DFT results

1. elementary step ZrHF₃* → ZrF₃* + H* on D0₂₃-type ZrAl₃(110) with Al termination: optB88-vdW//rev-vdW-DF2 (remark: the same calculation in rev-vdW-DF2 missed its lab check) forward barrier Ea,fwd, referenced to the adsorbed reactant 0.79 eV
2. GaN (gallium nitride), Fe_Ga-Nᵢ, charge +2, spin 2, about C1 symmetry, nucleus: Ga with 4 N at 1.93 to 1.96 Å, 3.2 Å from the atom with the most spin, mean of 2 alike: DD-PBE0 on HSE06 geometries (remark: may be spin-contaminated; the isotropic part lacks core polarization) isotropic hf interaction constant a of ⁶⁹Ga 8.82 MHz, Ga-69 dipolar hyperfine constant A_dip (A∥ = A_iso + 2A_dip) 1.51 MHz
3. dissociation of adsorbed HCHO into adsorbed HCO and H on O-precovered Mo(110) (10.7 O atoms per nm²), slab area 1.12 × 10⁻¹⁴ cm² per cell: harmonic transition-state theory on RPBE//rev-vdW-DF2 (remark: the layer has a lower arrangement that the search missed) 200 °C forward rate constant, log10(k/s⁻¹) 4.8, 300 °C forward rate constant, log10(k/s⁻¹) 6.3, 400 °C forward rate constant, log10(k/s⁻¹) 7.3
4. amorphous Ta₅₀N₃₂O₁₈ with one Ta atom replaced by V, arithmetic mean over sites: r2SCAN meta-GGA (remark: a learned potential made the glass) Bader partial charge of vanadium 1.15 e, Bader atomic volume of V 10.2 Å3, magnetic moment of V 0.6 μB, shortest interatomic distance from V 2.00 Å
5. N-site-doped InN (P63mc, [Se]/([Se]+[N]) = 6.25%, N_Se = 2.0×10²¹ cm⁻³), periodic dopants in charge state q = 0, undoped lattice parameters from r2SCAN, w/o SOC: LAK on r2SCAN geometries (remark: the same calculation in HSE06 missed its lab check) Burstein–Moss shift of the undoped host at the same electron concentration in the rigid-band approximation 2.276 eV, optical effective mass for the same electron doping modeled by a rigid Fermi-level shift in the undoped host 0.556 m0, unscreened plasma energy Ep for an equal density of conduction electrons in the frozen band structure of the undoped crystal 2.23 eV
6. SrTiO₃ glass, reaction Ti-O + NH3 → Ti-NH2 + H-O of one molecule with one Ti-O bond, at one 1.98 Å bond picked for a low transition state and for a low product, with the attacked Ti bonded to 5 O, and the leaving O to 3 Ti and 1 Sr at angles of 96°, 107° and 156° to the bond: rev-vdW-DF2 on r2SCAN+rVV10 geometries (remark: not checked against measurements; a learned potential made the glass; other bonds change too; the search is unsure in glasses with a metal) pre-reactive complex energy relative to the separated reactants (free molecule and empty glass) 0.12 eV
7. Ca2Pt2Cd [Immm]: DFT (PBEsol) (remark: not checked against measurements) electron-phonon coupling strength λ 0.238, transport e-ph coupling strength in the a direction, λtr,a 0.246, transport electron-phonon coupling constant λtr along b 0.245, transport EPC constant λtr (c axis) 0.212, ω_log 10.8 meV
8. Rh atom dissolved interstitially in amorphous W₃₉Si₂₃N₃₈, inserted into the largest voids, then relaxed, average over sites: r2SCAN meta-GGA (remark: this method missed its lab check; a learned potential made the glass; an estimate, as the glass settled further at some sites; the glass settled further at some sites; single hops understate the barrier to diffusion) saddle-point energy of the lowest-barrier hop relative to bulk Rh 1.39 eV
9. F-modified AlN(0001) surface (3 F per 4 top Al) after exchanging 3.0 N per nm² for 3 F each, reaction N(surface) + 3 HF(g) → 3 F(surface) + NH3(g), periodic surface cell, 1.00 nm² in area: HSE06//r2SCAN+rVV10 (remark: not checked against measurements; a rebuilt layer, which a real surface needn't reach; the polar slab has an unscreened field) average reaction energy from zero to this coverage -4.16 eV, mean energy of reaction for raising the coverage from 2.0 per nm² to this value -4.23 eV
10. one O₂ molecule + free-standing holey graphene (six-atom ring vacancy, 6 rim atoms each decorated with a single H): HSE06-D3(BJ) on r2SCAN+rVV10 geometries (remark: r2SCAN+rVV10 missed its lab check on the few such cases measured; the gas may also react with the sheet; partly strain, at r2SCAN+rVV10's lattice constant) ΔE (free gas → permeation TS) 1.45 eV, activation barrier Ea for the physisorbed species to penetrate the sheet 1.55 eV
11. gas-phase ligand exchange between Al(C₂H₅)₂F and Zn(C₂H₅)₂ to form Al(C₂H₅)₃ and Zn(C₂H₅)F: collision-limit rate theory on r2SCAN-D4//ωB97X-D3(BJ) (remark: not checked against measurements; no saddle was found, and the real rate may be far lower) base-10 logarithm of an upper limit to the limiting high-pressure rate constant k∞ in cm³ molecule⁻¹ s⁻¹ at 100 °C -22.3, base-10 logarithm of an upper limit to the limiting high-pressure rate constant k∞ in cm³ molecule⁻¹ s⁻¹ at 200 °C -19.7, base-10 logarithm of an upper limit to the limiting high-pressure rate constant k∞ in cm³ molecule⁻¹ s⁻¹ at 300 °C -18.0, base-10 logarithm of an upper limit to the limiting high-pressure rate constant k∞ in cm³ molecule⁻¹ s⁻¹ at 400 °C -16.8
12. Cl₂ adsorbate on a fluorinated m-ZrO₂(1̄11) slab, 18.0 F atoms/nm², molecularly adsorbed at 0.75 per nm²: r2SCAN+rVV10 (remark: the surface is metastable, as it has a lower form) E_def(surface) 0.05 eV, distortion energy of the adsorbate, E_dist,ads 0.00 eV, adsorbate-surface interaction energy relative to the deformed fragments -0.43 eV, adsorption energy contribution from nonlocal vdW correlation -0.21 eV, zero-point energy change upon adsorption (ΔZPE) 0.02 eV, highest harmonic wavenumber of the adsorbate 543 cm⁻¹
13. orthorhombic TiSi₂ (titanium disilicide) [Cmcm], vacancy-assisted calcium migration, on the Si site, paired with a V_Si, axes a < c < b: RPBE on r2SCAN geometries (remark: not checked against measurements; activation energies built on it missed their lab check) diffusion barrier along [100] 1.74 eV, upper-bound migration barrier for diffusion in the (010) plane 1.86 eV, upper-bound activation energy for migration in three dimensions 3.05 eV, energy of the highest solute–vacancy exchange transition state above the lowest-energy solute–vacancy pair 1.74 eV
14. diamond cubic Si [Fd-3m], Al on Si's site next to interstitial C, net spin 1 μB at charge 0 and 0 μB at charge -1, in a metastable form at charge -1: DD-r2SCAN (remark: such values missed their lab check) spectral width of the emission at T = 0 K (h⁺ capture, initial q = -1) 0.13 eV
15. cubic yttrium oxide [Ia3̄], Si_Y defect, charge +2, spin 1/2, on the Y site with 6 O at a mean 2.28 Å, about C1 symmetry, nucleus: O with 1 Si at 1.68 Å and 3 Y at 2.48 to 2.78 Å, 2.75 Å from the atom with the most spin: HSE06 hybrid DFT a_iso(¹⁷O) -7.71 MHz, uniaxial hyperfine constant b of the oxygen-17 nucleus (A∥ = a + 2b) -9.70 MHz, nuclear quadrupole coupling constant of ¹⁷O -3.83 MHz, nuclear quadrupole coupling asymmetry η 0.27, spin density integrated over the atom's Voronoi cell 0.053 electrons, local s-channel spin population (PAW-sphere projection) 0.001 electrons
16. an interstitial N2 molecule in amorphous In-Ga oxide (In:Ga = 2:1), mean over sites beside voids: HISS (remark: a learned potential made the glass; not checked against measurements; a lower hop is often missed; one hop doesn't show how mobile it is) minimum activation energy for a single N₂ diffusion jump in the 0 charge state 2.27 eV